First-principles data

r2SCAN+rVV10 run on polar orthorhombic HfO2 (space group 29) with cation-site Nd at 6.25% and compensating O vacancies on 1.56% of the O sublattice, (111) film, -2% biaxial strain, one Hf30Nd2O63 SQS finished: average QTAIM atomic charge of O = -1.36 e